With OFR2, we obtain for a neutral H interstitial defect in rhombohedral La2Rh3Al [R-3m] (24-atom host supercell, chemical potentials taken from the elemental phases) (remark: doubtful: it includes the strain energy of another functional's geometry) a formation energy E_f of -0.17 eV.

Calculations on a neutral Ag self-interstitial in tetragonal potassium tetrafluoroargentate(III) (KAgF4) [I4/mcm] (24-atom host supercell, chemical potentials taken from the elemental phases) with r2SCAN yield a formation energy E_f of -0.01 eV.